DFT results

The ligand transfer F* + Zn(CH3)2 → CH3* + ZnF(CH3), which hands CH3 to a top Zr atom (originally bonded to 6 F) on beta-ZrF4 (-111) (1.80 nm² cell) was studied in transition-state theory on ωB97M-V//r2SCAN+rVV10 (remark: r2SCAN+rVV10 missed its lab check on barriers; the products lie above the transition state), where its log10 of the gas-surface reaction rate per open site in s⁻¹ at 1 Torr and 150 °C, gas phase as the initial state equals -1.8, its log10 of the gas-surface reaction rate per open site in s⁻¹ at 1 Torr and 250 °C, gas phase as the initial state equals -1.2, its log10 of the gas-surface reaction rate per open site in s⁻¹ at 1 Torr and 350 °C, gas phase as the initial state equals -0.8, its log10 of the surface reaction rate constant in s⁻¹ at 150 °C, from the adsorbed state equals 3.1, its log10 of the surface reaction rate constant in s⁻¹ at 250 °C, from the adsorbed state equals 4.7 and its log10 of the surface reaction rate constant in s⁻¹ at 350 °C, from the adsorbed state equals 5.8.
The reaction O-H* + VCl4 → O-VCl3* + HCl (first ligand exchange) on silanol-terminated SiO2(101) in the α-cristobalite structure, α_OH = 4.9 OH/nm² (single silanols only) (1.63 nm² cell) was studied in transition-state theory on HSE06-D3(BJ)//r2SCAN+rVV10 (remark: r2SCAN+rVV10 missed its lab check on barriers), where its common logarithm of the barrier-crossing frequency per free site, in s⁻¹, from the gas at 1 Torr and 100 °C equals 1.7, its common logarithm of the barrier-crossing frequency per free site, in s⁻¹, from the gas at 1 Torr and 200 °C equals 1.3, its common logarithm of the barrier-crossing frequency per free site, in s⁻¹, from the gas at 1 Torr and 300 °C equals 1.1, its common logarithm of the barrier-crossing frequency per free site, in s⁻¹, from the gas at 1 Torr and 400 °C equals 0.9, its log10 of the surface reaction rate constant in s⁻¹, starting from the adsorbed state, at 100 °C equals 5.4 and its log10 of the surface reaction rate constant in s⁻¹, starting from the adsorbed state, at 200 °C equals 6.9.